Simulation summary

## GeVCSn in P-4m2
DFT-LDA results
formation energy: 0.64 eV/atom

## ordered Sc0.5Ga0.5N in P4/mmm, uniaxial strain ε = -1.6% along [100]
r2SCAN meta-GGA results
E(ε) − E(0): 3.495 meV atom⁻¹
tension-positive uniaxial stress: -6.560 GPa

## HfSnO4 (hafnium tin oxide) in R-3m
DFT (PBE) results
formation energy: -2.38 eV/atom

## GeSb2Te4, two-dimensional structure, +1.5% in-plane biaxial strain
MS2 results
calculated E_gap: 0.29 eV

## ordered AlP0.75As0.25 in P-4m2
PET-OMat-S+D3(BJ) (machine-learned potential) results
formation energy: -0.53 eV/atom

## SnPb3Se2Te2 in C2/m
MACE-MPA-0 (machine-learned potential) results
remark: without LO-TO splitting
highest phonon wavenumber at q = 0 (without LO–TO splitting): 120 cm^-1

## intermetallic Li2ScTaIr4 in R-3m
MACE-MPA-0 (machine-learned potential) results
Voigt–Reuss–Hill shear modulus: 79.15 GPa
Young's modulus (Voigt–Reuss–Hill average): 206.9 GPa
elastic stiffness coefficient c11: 300.0 GPa
elastic stiffness coefficient c12: 131.7 GPa
elastic stiffness coefficient c13: 109.4 GPa
elastic stiffness coefficient c33: 308.6 GPa

## MoS2 (molybdenum sulfide), two-dimensional structure
HSE06@PBE results
calculated minimum direct band gap: 2.173 eV

## TiSe2 (titanium selenide), two-dimensional structure, +2.4% in-plane biaxial strain
PET-OMat-S (machine-learned potential) results
E(ε) − E(0): 8.608 meV atom⁻¹
mean normal membrane stress (tension positive): 1.511 N/m

## wurtzite GaBi in P63mc, at 2 GPa
r2SCAN meta-GGA results
a-axis length: 4.415 Å
unit-cell edge length c: 7.274 Å
density ρ: 7.537 g/cc
mean nearest-neighbor separation: 2.709 Å
average Bi-site bond length (4 nearest neighbors): 2.712 Å

## GeSi2 in Imm2
PET-OMAD-S (machine-learned potential) results
average volume per atom: 20.8 A^3/atom

## cubic WO3, uniaxial strain ε = +3% along [111]
DFT (PBE) results
lowest zone-center optical phonon frequency (negative if imaginary): -314.3 cm^-1

## Sr2TiRuO6 (strontium titanium ruthenium oxide) in I4/m
DFT (PBEsol) results
DOS within ~0.2 eV of EF: 0.274 states/eV per atom
spin polarization near the Fermi level: -63.67 %
maximum local spin moment: 1.016 μB

## T2-V5B2Si
r2SCAN meta-GGA results
a-axis length: 5.758 Å
unit-cell edge length c: 10.71 Å
density ρ: 5.696 g/cc
mean nearest-neighbor separation: 2.177 Å
d_min(Si–first shell): 2.455 Å
longest Si–X distance (X = first-shell neighbor): 2.677 Å
lab value: a = 5.81, c = 10.79 Å (T2, X-ray powder diffraction)

## AgAlSSe in R3m, under biaxial strain of +3% in the (0001) plane
r2SCAN+D3(BJ) results
lowest zone-center optical phonon frequency (negative if imaginary): 45.70 cm^-1

## BiP (bismuth phosphide) in R3m
PET-OMat-S (machine-learned potential) results
remark: without LO-TO splitting
highest phonon wavenumber at q = 0 (without LO–TO splitting): 234 cm^-1

## CaTiO2Se in P4/mmm
MACE-MPA-0 (machine-learned potential) results
elastic stiffness coefficient c44: 25.79 GPa
ν_VRH: 0.264
aggregate compressional wave velocity VP: 6.520 km s⁻¹
transverse acoustic velocity vT in polycrystalline form: 3.695 km s⁻¹
Debye temperature ΘD from the average sound velocity: 485.9 K

## δ-TiH2 in Fm-3m, +2.4% strain along [111], no Poisson relaxation
SCAN results
DOS within ~0.2 eV of EF: 0.509 states/eV per atom
average Fermi velocity: 1.927 10⁵ m/s
E(ε) − E(0): 0.362 meV atom⁻¹
tension-positive uniaxial stress: 2.340 GPa

## CdZnS2 in R3m, -2.4% uniaxial strain along [0001]
r2SCAN meta-GGA results
average volume per atom: 22.2 A^3/atom

## LiCrTe2 (lithium chromium telluride) in P-3m1
DFT (PBEsol) results
calculated E_gap: 0.00 eV

## cotunnite-type BaH2
DFT (PBEsol) results
longest Ba–X distance (X = first-shell neighbor): 2.934 Å

## intermetallic NiAg2Al3 in P4/mmm, under biaxial strain of -0.75% in the (001) plane
WC results
DOS within ~0.2 eV of EF: 0.305 states/eV per atom

## ordered Sc0.25Ga0.25Al0.5N in P2/m
PET-MAD-S 1.6 (machine-learned potential) results
average volume per atom: 9.3 A^3/atom

## Zr2CN in P4/mmm, -1.5% biaxial strain in the (100) plane
DFT (PBEsol) results
average volume per atom: 12.0 A^3/atom